{"compound": "Pa3C", "space_group": "Immm, no. 71", "system": "(013) slab", "method": "r2SCAN+rVV10", "surface energy σ [J m⁻²]": 1.78}
{"compound": "InBO2", "space_group": "R3c, no. 161", "method": "r2SCAN", "net spin moment [Bohr magnetons per atom]": 0.00}
{"compound": "Ra3GaN3", "space_group": "P63/m, no. 176", "method": "r2SCAN", "cell volume per atom [A^3/atom]": 25.3}
{"compound": "Cu11Zn3GeS15", "space_group": "P31m, no. 157", "method": "r2SCAN", "width of the hyperbolic energy window [eV]": 0.29, "CIELAB chroma": 8, "L*": 55, "a* (CIE 1976 L*a*b*)": -3, "b* (yellowness/blueness)": -7, "minimum ħω_p over polarizations [eV]": 0.26}
{"compound": "GaAl3N4", "space_group": "P-43m, no. 215", "system": "temperature: 300", "method": "Boltzmann equation in r2SCAN", "orientationally averaged κ_lat at 300 K from r2SCAN [W/(m K)]": 123.2, "lowest directional κ_L at 300 K (r2SCAN, phonon BTE) [W/(m K)]": 123.15, "max/min LTC anisotropy at 300 K (DFT-r2SCAN + BTE)": 1.00, "average phonon linewidth-to-frequency ratio at 300 K from the Boltzmann transport equation with r2SCAN [%]": 0.30, "off-diagonal share of the lattice thermal conductivity at 300 K from r2SCAN Boltzmann transport [%]": 1.00}
{"compound": "TiIr2Zn", "space_group": "Fm-3m", "system": "(100) surface", "method": "r2SCAN", "work function [eV]": 4.07}
{"compound": "Ba2PbTiO6", "space_group": "Fm-3m, no. 225", "method": "r2SCAN", "cell volume per atom [A^3/atom]": 14.1}
{"compound": "NaBa6In2O6", "space_group": "I4/mmm, no. 139", "method": "r2SCAN", "cell volume per atom [A^3/atom]": 22.7}
{"compound": "ScInSe2", "space_group": "R-3m, no. 166", "method": "r2SCAN+rVV10, without spin-orbit coupling, averaged at 300 K, over all directions", "⟨m_h*⟩ [m_0]": 0.21}
{"compound": "CaIn4Pb4", "space_group": "I4/mmm, no. 139", "system": "(101) slab", "method": "r2SCAN", "work function [eV]": 3.80}
{"compound": "W5Al3", "space_group": "P4/mmm, no. 123", "method": "r2SCAN", "bulk modulus B_0 [GPa]": 222}
{"compound": "Y3N2", "space_group": "R-3m, no. 166", "method": "r2SCAN+D4", "shear modulus G [GPa]": 50, "Young's modulus of elasticity [GPa]": 128}
{"compound": "CrNi", "space_group": "P4/mmm", "method": "r2SCAN", "maximum local magnetic moment [μB]": 2.60, "saturation magnetization [T]": 0.09, "modulus of the electron spin polarization P(E_F) [%]": 9}
{"compound": "rock salt ScAs", "space_group": "Fm-3m, no. 225", "method": "r2SCAN", "ρ_calc [g cm⁻³]": 4.85, "formation energy with respect to competing phases [meV per atom]": -408, "E_coh per atom [eV/atom]": 5.04, "density of states at the Fermi energy [per eV per atom]": 0.11, "experiment": "cohesive energy 227 kcal/mol (six-coordinate structure)"}
{"compound": "In4BiTe2", "space_group": "I41/amd, no. 141", "system": "(001) slab", "method": "r2SCAN+rVV10", "surface energy σ [J m⁻²]": 0.38}
{"compound": "MnSiO3", "space_group": "P21/c", "method": "r2SCAN+U, with HSE06's ε∞", "frequency of the highest optical mode at the Γ point (LO–TO splitting included) [cm^-1]": 1105, "static birefringence": 0.52}
{"compound": "LaAg4Cd8", "space_group": "I4/mcm", "method": "PBEsol", "ρ_calc [g cm⁻³]": 8.79, "formation energy with respect to competing phases [meV per atom]": 59, "density of states at the Fermi energy [per eV per atom]": 0.50}
{"compound": "Rb3Zn4As4Br", "space_group": "P4/mmm, no. 123", "system": "(110) slab", "method": "PBEsol", "remark": "perhaps lowered by a distortion", "surface energy σ [J m⁻²]": 0.44}
{"compound": "Hf4Zr6Co9AuSn2Bi8", "space_group": "P-4, no. 81", "method": "r2SCAN", "ρ_calc [g cm⁻³]": 10.86, "E_coh per atom [eV/atom]": 4.75}
{"compound": "ternary skutterudite Ge3Ir2S3", "method": "r2SCAN+rVV10", "ρ_calc [g cm⁻³]": 8.09, "formation energy with respect to competing phases [meV per atom]": -100, "E_coh per atom [eV/atom]": 5.17, "experiment": "IrGe1.5S1.5 (alloy, skutterudite-type, ordered anions, R-3): density 8.12 g/cm³ (298 K, X-ray density)"}
{"compound": "CrHfSbO6", "space_group": "P42nm, no. 102", "system": "(110) slab", "method": "r2SCAN+U", "ionisation energy [eV]": 6.53}
{"compound": "Ga4GeS4", "space_group": "I-4, no. 82", "method": "r2SCAN+rVV10", "E_form [eV/atom]": -0.66}
{"compound": "InWO4", "space_group": "Pnma, no. 62", "method": "r2SCAN", "calculated band gap E_g [eV]": 3.47}
{"compound": "PbI2", "space_group": "P63/mmc", "system": "temperature: 600, bands: hse06, carriers: holes, doping: 19", "method": "strained cells' levels (r2SCAN, without spin-orbit coupling)", "hole deformation potential Ξ_h [eV]": 3.1}